Simulation summary

MgBeSi (P6_3/mmc, no. 194) by DFT-r2SCAN => 300 K resistivity of 8-nm-wide square nanowires calculated with the r²SCAN functional 39.6 μΩ·cm
NbS (P-6m2, no. 187) by DFT-r2SCAN => 300 K resistivity of 8-nm-wide square nanowires calculated with the r²SCAN functional 18.7 μΩ·cm
YAl2 (Fd-3m, no. 227) by DFT-r2SCAN => 300 K resistivity of 8-nm-wide square nanowires calculated with the r²SCAN functional 51.9 μΩ·cm
ThOs2Si2 (I4/mmm, no. 139) by DFT-r2SCAN => 300 K resistivity of 8-nm-wide square nanowires calculated with the r²SCAN functional 23.0 μΩ·cm
Sn4Sb3 (C2/m) by DFT-r2SCAN => 300 K resistivity of 8-nm-wide square nanowires calculated with the r²SCAN functional 27.7 μΩ·cm
Li2PtSn (F-43m, no. 216) by DFT-r2SCAN => 300 K resistivity of 8-nm-wide square nanowires calculated with the r²SCAN functional 20.8 μΩ·cm
LiBaAuBiAs (P4/nmm, no. 129) by DFT-r2SCAN => 300 K resistivity of 8-nm-wide square nanowires calculated with the r²SCAN functional 54.8 μΩ·cm
TaNbS (P4/nmm, no. 129) by DFT-r2SCAN => 300 K resistivity of 8-nm-wide square nanowires calculated with the r²SCAN functional 89.9 μΩ·cm